{"formula": "FePt", "sg": "P4/mmm, no. 123", "case": "cleavage along the (001) plane, L1_0 structure, cleaved between layers 1.86 Å apart into Fe- and Pt-terminated surfaces", "xc": "DFT (PBEsol)", "bonds cut per unit area of the cleavage plane [per nm²]": 55.3, "longitudinal elastic constant normal to the plane [GPa]": 347}